crystal	system	theory	remark	result
a-SiO2 (4.1 OH/nm²)	band of the N-C stretch of CH3 bonded to N (mixed with the N-C stretch of CH2 bonded to C and N; skeletal bend at Hf bonded to three N and O; the 2nd highest in wavenumber of 3 such; one mode per cell) at the reacting site after the step O-H* + Hf(NEtMe)4 → O-Hf(NEtMe)3* + HNEtMe, 1.5 nm² surface cell	rev-vdW-DF2	such values missed their lab check in r2SCAN+rVV10; one small patch, and a learned potential made the glass; the product may have lower forms	harmonic vibrational frequency 1113 1/cm
m-HfO2	C at an interstitial site, charge +1, C1 symmetry, local vibrational mode: the 2nd highest of 2, an asymmetric O-C-O stretch	RPBE at r2SCAN's lattice	its lab check passed, but had no case like this	harmonic frequency 864 1/cm